Calculated properties

Ruddlesden-Popper Ba2SnO4 in I4/mmm by r²SCAN -> calculated minimum vertical band gap in the presence of SOC 3.76 eV